[r²SCAN+rVV10] Lu2 S5 Sr2 [Amm2] (remark: the crystal is unstable): ΔE_rxn for S(s) loss = 2.36 eV per S atom
[DFT-PBE] UB9 [R-3m]: maximum magnetic moment on an individual atom = 1.38 μB, saturation magnetic polarisation J_s = 0.00 T, Fermi-level spin polarization magnitude = 0.0 %, ferromagnetic stabilization energy relative to the lowest competing magnetic order = -25 meV per magnetic atom